Mg₂C₃ (C2/m, no. 12), boron atom occupying a carbon lattice site (B_C) (5-fold site), 1 in 36
functional: LDA
remark: doubtful: it includes the strain energy of another functional's geometry
ΔE_sub: 1.30 eV

Rh₈Pt₃ (C2/m, no. 12), gold atom occupying a rhodium lattice site (Au_Rh) (site 1 of 4), 1 in 24
functional: AM05
remark: doubtful: it includes the strain energy of another functional's geometry
ΔE_sub: 0.64 eV

ordered Sr₀.₅Ca₀.₅Ag (P4/mmm, no. 123), scandium atom occupying a strontium lattice site (Sc_Sr), 1 in 8
functional: HSE
ΔE_sub: 0.54 eV

GeSi₂ (P2/m, no. 10), aluminum atom occupying a silicon lattice site (Al_Si) (next to 2 Ge and 2 Si), 1 in 16
functional: GGA-PBEsol
ΔE_sub: 0.76 eV